Calculated properties

solid Al2(CH2SiMe3)4(OiPr)2 (CH2SiMe3 has SMILES C[Si](C)(C)[CH2-]) (molecular crystal, space group P1̄, Z = 2 in the primitive cell, hypothetical structure based on the In analogue) was studied in rev-vdW-DF2, where its average aluminum–oxygen bond length equals 1.871 Å, its average aluminum–carbon bond length equals 1.979 Å, its shortest intermolecular d(H···H) equals 2.17 Å, its shortest non-bonded C...H distance between molecules equals 2.75 Å and its shortest intermolecular d(C···C) equals 3.38 Å.